First-principles data

## gaseous InF2(NCMe), name: (acetonitrile)difluoroindium
ωB97M-V//ωB97X-D3(BJ) results
remark: not checked against measurements
EA (adiabatic, anion made up of loosely associated fragments): 3.16 eV

## GeTe (R3m), polar rhombohedral structure, in tension along [10-10], other stresses relaxed
r2SCAN results
[-12-10] lateral strain at a longitudinal tensile strain of 1%: -0.3 %
[-12-10] lateral strain at a longitudinal tensile strain of 1.75%: -0.6 %
[-12-10] lateral strain at a longitudinal tensile strain of 2.1%: -0.8 %

## the aqueous cleavage of the Si-C bond of SiF3-CH(SiH3)2 (a cluster model of SiC or SiCO) by HF2⁻, 3 further explicit waters, etchant at 1 mol/L, associative path
LC-ωPBE-D3(BJ)/SMD//B3LYP-D4 results
remark: this method missed its lab check
relative Gibbs energy of the post-reaction complex (25 °C, separated reactants as zero): -104.8 kJ/mol

## neutral Fe atom interacting with a neutral Lu atom in vacuum, lowest-energy state found, with respect to the isolated atoms
scalar-relativistic LDA results
remark: not checked against measurements
interaction potential at an internuclear distance of 1.3 Å: 18.83 eV
interaction potential at an internuclear distance of 1.4 Å: 8.700 eV
interaction potential at an internuclear distance of 1.5 Å: 2.932 eV
interaction potential at an internuclear distance of 1.6 Å: -0.164 eV
interaction potential at an internuclear distance of 1.8 Å: -2.926 eV
interaction potential at an internuclear distance of 2 Å: -3.516 eV

## gaseous PdBr2, name: palladium dibromide
binary-encounter-Bethe (BEB) theory on Hartree-Fock orbitals with an ωB97M-V threshold results
remark: not checked against measurements; Hartree-Fock's electronic state may differ from DFT's
maximum of the total ionization cross section σ_ion(E) for electron collisions: 12.8 Å²
position of the maximum in the electron ionisation cross-section: 68 eV

## surface reaction Al(N(CH₃)₂)F₂(ads) → Al(N(CH₃)₂)F(ads) + F(ads) on RhAl(110) with Al/Rh termination
rev-vdW-DF2 results
remark: this method puts whole depositions too far uphill
reaction energy relative to isolated adsorbed species, without coadsorbate interactions: 0.66 eV

## surface reaction Ru(acac)2(ads) + H(ads) → Ru(acac)(ads) + Hacac(ads) on Ru(0001), Hacac: acetylacetone (enol), acac: acetylacetonate
rev-vdW-DF2 results
remark: this method missed its lab check; the saddle is only one stage's, and another may be higher; DFT didn't follow the whole path
E_a relative to separately adsorbed reactants: 1.95 eV

## gaseous SiCl3(OSiMe3)⁺, doublet, cation of: trichloro(trimethylsiloxy)silane
ωB97X-D3(BJ) results
central Si partial charge (Hirshfeld): 0.43 e
minimum Hirshfeld charge on a single Cl atom: -0.06 e
Hirshfeld charge of the most positive chlorine atom: -0.03 e
Hirshfeld charge on the trimethylsiloxo ligand: 0.70 e
Hirshfeld spin population on the central Si atom: 0.00
Hirshfeld spin density on each chlorine atom: 0.00

## amorphous InGaZnO₄ with a low mass density of 4.75 g cm⁻³, In atom (bonded to 5 O; 3.41 Å from the defect) at interstitial H (charge -1; as H on metal; nearest metals Zn at 1.7 Å, In at 1.9 Å, In at 3.4 Å, Zn at 3.5 Å and Ga at 3.5 Å)
r2SCAN results
remark: such values missed their lab check, which had only other elements; a learned potential made the glass; usually not the lowest form at this charge; includes a lasting rearrangement of the glass
indium-115 quadrupolar coupling C_Q: 402 MHz
η_Q: 0.50

## cobalt aluminide (Pm-3m, No. 221), interstitial B (Bᵢ) diffusion
r2SCAN results
remark: not checked against measurements; run without spin, though r2SCAN would give the crystal moments
classical energy barrier to three-dimensional migration (no ZPE): 0.85 eV
3D migration energy barrier E_m with zero-point correction: 0.81 eV

## In-Ga-O in the amorphous phase (In:Ga at. ratio 1:1), O atom (bonded to 3 In and 1 Ga; 3.53 Å from the defect) at interstitial H (charge -1; as a hydroxyl; nearest metals Ga at 2.4 Å, In at 2.6 Å, Ga at 2.9 Å, Ga at 3.0 Å and Ga at 3.1 Å)
r2SCAN results
remark: such values missed their lab check; a learned potential made the glass; metals trap two of the electrons, and in HSE06 such forms are almost never as stable as charge +1; includes a lasting rearrangement of the glass
¹⁷O NMR quadrupolar coupling parameter C_Q: 2.80 MHz
η_Q: 0.45

## hexagonal lanthanum oxide, Mn replacing La (Mn_La), net magnetization 1 μB (q = +3), 2 μB (q = +2)
HISS results
remark: the spin is unsure; may be a broken-symmetry spin state; the host itself traps this carrier about as well; this method missed its lab check
(+3/+2) defect level above the top of the valence band: 1.04 eV
(+3/+2) defect level below the bottom of the conduction band: 4.85 eV

## PtSi growth on Si-terminated PtSi(011) (unit cell with b < a < c) by thermal ALD with PtF₆ dosed first and SiH₄ second, doses: 10 Pa for 2 s then 100 Pa for 10 s, with 5 s purges
a mean-field microkinetic model on optB88-vdW//rev-vdW-DF2 (worse than guessing on published processes) results
remark: this model missed its lab check; some by-products' volatility is assumed; saturation is unsure, as dense layers rebuild the surface; a dose's limit may be the assumed depth at some temperatures
bottom of the ALD process temperature window, scan of 50–400 °C: 200 °C
maximum deposition temperature within the ALD window, scanned from 50 to 400 °C: 400 °C

## gaseous GaMe(OH), name: hydroxo(methyl)gallium
ωB97M-V without VV10//ωB97X-D3(BJ) results
dipole moment μ: 1.36 D

## hydroxylated α-Al2O3(0001), with 15.3 bridging OH per nm², surface O atom (bonded to H and 2 Al, and to Mo of the adsorbate; level with the adsorbate-free surface's top heavy atom) beside the adsorbed product of the step O-H* + O-MoF5* → (O)2MoF4* + HF (earlier: MoF6 binds at O-H and loses F as HF), coverage 0.73 per nm²
r²SCAN ΔSCF on r²SCAN+rVV10 geometries results
remark: its lab check passed, but had no case like this; the product may have lower forms
O 1s core-level binding energy (CLBE, from the surface's pre-adsorption vacuum level, aligned to one measured peak): 536.35 eV
O 1s chemical shift referenced to the substrate's own O 1s line: 2.11 eV
O 1s XPS shift due to initial-state effects, measured from the substrate's own peak: 1.67 eV
O 1s core-level shift from the substrate line (final-state part only): 0.44 eV

## free-standing slab model of the anatase (I41/amd) TiO₂ (101) surface containing 4 cation layers, (2×1) cell, 4 H₂O(ads)/39 Å² on each side
r²SCAN+rVV10 results
remark: not checked against measurements
percentage change from bulk in the separation of cation layers 1 and 2 (labelled from the surface inwards, mean of upper and lower faces): 0.2 %
percentage change from bulk in the separation of cation layers 2 and 3 (labelled from the surface inwards, mean of upper and lower faces): -0.2 %

## amorphous SiO2 with 4.1 OH per nm², carrying the product of Ru(chd)(CO)3 → Ru(chd)(CO)2* + CO, reaction Ru(chd)(CO)2* + H2 → RuH(CO)2(chd·H)*, 1.45 nm² cell
r²SCAN+rVV10 results
remark: not checked against measurements; one patch of a glass that a learned potential made; the precursor's own reaction is doubtful; the slab has a lower form
activation energy from the adsorbed state: 1.36 eV
TS energy relative to separated reactants: 1.35 eV
adsorbed-product state energy with respect to the isolated reactants: -0.16 eV

## substitutional Cl at the O site in amorphous Al₂O₃ between two Ru(0001) electrodes, site coordinated to 2 Al and 1 Ru, 2.0 Å from the electrode's surface plane at interface 1, 10.5×10¹³ cm⁻²
LAK results
remark: one site in one model; the defect moves or rebonds away from this site; only its sign was checked against measurements
change in n-type Schottky barrier height, ΔSBH_n (positive with rising EWF): -0.50 eV

## gas-phase reaction Hf(iPr)(NMe2)3 → HfH(NMe2)3 + propene
transition-state theory on ωB97M(2)//PBE0-D3(BJ) results
remark: not checked against measurements
log10 of the high-pressure-limit rate constant in s⁻¹ at 200 °C: -2.8
log10 of the high-pressure-limit rate constant in s⁻¹ at 300 °C: -0.1
log10 of the high-pressure-limit rate constant in s⁻¹ at 400 °C: 1.8

## Ge impurity at the Σ5 (210)[001] symmetric tilt grain boundary in face-centered cubic Cu, 1 solute atom per 0.86 nm²
PBEsol results
remark: only its sign in r2SCAN was checked against measurements
change in Griffith work of interfacial separation per solute atom (Rice-Wang, negative if embrittling), solute kept at the site where cleavage finds it: -0.47 eV

## homogeneous gas-phase protolytic reaction between WCl₅ and N₂H₄ producing W(NH₂NH)Cl₄ and HCl
transition-state theory with Eckart tunneling on PBE0-D3(BJ)//ωB97X-D3(BJ) results
remark: the same calculation in ωB97M-V missed its lab check on rates; a lower saddle may exist; a far lower saddle may exist; overstated, as the saddle lies below the reactants; strong spin-orbit coupling is left out
log₁₀[k_∞(100 °C)/(cm³ molec⁻¹ s⁻¹)]: -10.4
log₁₀[k_∞(200 °C)/(cm³ molec⁻¹ s⁻¹)]: -11.4
log₁₀[k_∞(300 °C)/(cm³ molec⁻¹ s⁻¹)]: -12.1
log₁₀[k_∞(400 °C)/(cm³ molec⁻¹ s⁻¹)]: -12.5

## In-Zn-O in the amorphous phase (In:Zn at. ratio 1:2), Zn atom (with a share of the trapped electrons; neighbours O at 1.86, 1.87 and 1.95 Å; nearest metal Zn at 3.09 Å; 2.55 Å from the defect) at an O vacancy (charge 0; the missing O was bonded to 1 In and 3 Zn; nearest metals In at 1.3 Å, Zn at 1.7 Å, Zn at 2.4 Å, Zn at 2.6 Å and Zn at 3.5 Å)
HSE06 on r²SCAN geometries results
remark: such values missed their lab check; a learned potential made the glass
⁶⁷Zn quadrupole coupling constant (C_Q): 55.4 MHz
η_Q: 0.29

## gas-phase reaction Si(nPr)(OMe)3 + NH3 → Si(NH2)(OMe)3 + C3H8
CCSD(T)//PBE0-D3(BJ) results
remark: not checked against measurements; the barrier from the reactants' complex may be much higher
enthalpy of activation at 298 K (one step, relative to separated reactants): 212.1 kJ/mol

## amorphous Ga-Zn oxide (Ga:Zn = 5:1), Ga atom (bonded to 4 O at 1.78 to 1.93 Å), defect-free, quenched sample 1
r2SCAN results
remark: such values missed their lab check; a learned potential made the glass
quadrupole interaction constant C_Q of the ⁷¹Ga nucleus: 25.9 MHz
η_Q: 0.73

## the gas-phase dissociative electron attachment e⁻ + Ta(SiCl3)Cl4 → Ta(SiCl3)Cl3⁻ + Cl
ωB97M-V//ωB97X-D3(BJ) results
remark: not checked against measurements
thermodynamic threshold energy at 0 K: 0.93 eV

## gas-phase dissociative electron attachment e⁻ + CuH(hfac) → Cu(hfac)⁻ + H, hfac: hexafluoroacetylacetonato
B2GP-PLYP-D3(BJ)//ωB97X-D3(BJ) results
remark: not checked against measurements; the double hybrid and the other functionals disagree
thermodynamic threshold energy at 0 K: -0.42 eV

## clean GaN(10-10) surface, reaction Mg (adatom) + Ga (top layer) → Mg (top layer) + Ga (adatom) (an adatom's exchange into the top layer), 1.32 nm² simulation cell
rev-vdW-DF2//r²SCAN+rVV10 results
remark: not checked against measurements
energy change of the reaction: -0.99 eV

## gaseous AsOBr, name: bromooxoarsenic
ωB97M-V without VV10//ωB97X-D3(BJ) results
dipole moment μ: 2.77 D

## hydroxylated rutile SnO2(110), with 4.7 terminal OH and 4.7 bridging OH per nm², reaction O-H* + O-GaMe2* → (O)2GaMe* + CH4 (later ligand exchange; following O-H* + GaMe3 → O-GaMe2* + CH4; the grafted Ga is bonded to one O and one OH of the surface), 1.29 nm² cell
r²SCAN+rVV10 results
remark: this method missed its lab check on barriers; other bonds change too; sensitive to the slab's thickness
E_a: 1.28 eV
barrier for the back reaction of the adsorbed products: 0.61 eV

## vitreous ZrSiO₄, reaction Zr-O + H2O → Zr-OH + H-O of one molecule with one Zr-O bond, single typical site, bond length 1.99 Å, target Zr coordination: 8 O, leaving O coordination: 1 Si and 1 Zr, angle to the bond at O: 160°
PBE0-D3(BJ) on r²SCAN+rVV10 geometries results
remark: barely checked against measurements; a learned potential made the glass; other bonds change too; probably about 0.2 eV too low, to judge by coupled cluster on molecules; the search is unsure in glasses with a metal; includes the molecule's move from another atom, where it may react more easily; the attacked bond doesn't fully break; a higher saddle may lie on the way
activation energy relative to the molecule's lowest-energy state next to the bond: 2.53 eV

## gaseous CH3CHF2⁺, doublet, cation of: 1,1-difluoroethane
ωB97X-D3(BJ) results
Hirshfeld partial charge on the CH₃ unit: 0.43 e
Hirshfeld partial charge on the CH unit: 0.44 e
q_Hirshfeld per F atom: 0.06 e
unpaired spin population on the CH₃ group from Hirshfeld analysis: 0.45
unpaired spin population on the CH group from Hirshfeld analysis: 0.31
Hirshfeld spin density on each fluorine atom: 0.12

## gaseous Mo(O)HCl⁺, quartet, rearranged, cation of: chlorohydridooxomolybdenum
ωB97X-D3(BJ) results
Hirshfeld charge on Mo: 0.99 e
Hirshfeld charge on O: -0.24 e
Hirshfeld charge on H: 0.26 e
Hirshfeld charge on Cl: -0.01 e
spin population (Hirshfeld) of the molybdenum atom: 2.90
spin population (Hirshfeld) of the oxygen atom: 0.02